Computed values

formula  symmetry  method  theoretical direct gap Eg,dir [eV]
InScAl₂N₄  #25  GGA-PBE  1.198
MgCd₄O₅  #82  GGA-PBEsol  0.221